DFT results

Formula; Symmetry; System; Theory; Remark; Result
rhombohedral BiSb3Se2Te4; R3m; biaxially strained by -1.5% in the (0001) plane; PBE+D3(BJ); doubtful: the gap is so narrow that the bands may be crossed or inverted; calculated lowest direct bandgap 0.071 eV
orthorhombic Ag5PS4Cl2; Amm2; biaxially strained by +1.6% in the (010) plane; PBE; -; "reciprocal of the direction-averaged inverse hole effective mass 1.415 m₀; strain energy per atom 1.673 meV per atom; mean in-plane stress (negative in compression) 0.807 GPa"
TiSO5; Pnma; -; PBE; doubtful; electron effective mass m* 1.11 m₀
chalcopyrite LiAlTe2; -; -; PBEsol; -; electron effective mass m* 0.38 m₀